Crystal & Space group & Method & CIELAB lightness L* & CIELAB a* (+ red, − green) & b* & C* value in CIELAB color space \\
\hline
Ti₂GeN & R3̄m, #166 & r2SCAN meta-GGA & 79 & -3 & 5 & 6 \\
Au₂Ag₃Sc₃ & P6̄2m, #189 & r2SCAN meta-GGA & 80 & 2 & 10 & 10 \\